Computed values

| crystal | symmetry | case | theory | remark | ΔE_sub [eV] |
|---|---|---|---|---|---|
| intermetallic Sc2Ni | Fd-3m, #227 | Co substitutional on Ni (Co_Ni), substituted fraction x = 1/8 | r2SCAN | - | 0.58 |
| intermetallic Sc2VNi9 | P4/mmm, #123 | Cr substitutional on vanadium (Cr_V), substituted fraction x = 1/4 | r2SCAN | - | 1.53 |
| lanthanum zinc silicide LaZnSi | P-6m2, #187 | Au substitutional on Zn (Au_Zn), substituted fraction x = 1/8 | r2SCAN+SOC | - | -0.65 |
| zirconium telluride ZrTe5 | Cmcm, #63 | Bi substitutional on Zr (Bi_Zr), substituted fraction x = 1/6 | MACE-MPA-0+D3(BJ) (machine-learned potential) | - | 3.46 |
| Hf1 S3 Se5 Sn3 | P3m1, #156 | Cl substitutional on S (Cl_S) (site 3 of 3), substituted fraction x = 1/9 | HSE06+D3(BJ) | doubtful: it includes the strain energy of another functional's geometry | 0.13 |
| intermetallic Sr2NiZn3Ga4 | C222, #21 | Pb substitutional on Ga (Pb_Ga) (site 1 of 3), substituted fraction x = 1/12 | WC | doubtful: it includes the strain energy of another functional's geometry | 0.57 |
| intermetallic YRh2Zn3 | P6/mmm, #191 | Li substitutional on Zn (Li_Zn), substituted fraction x = 1/18 | WC | doubtful: it includes the strain energy of another functional's geometry | 0.54 |
| intermetallic Hf2MoZn2 | Cmmm, #65 | Ti substitutional on Mo (Ti_Mo), substituted fraction x = 1/7 | HSE06 | - | -0.04 |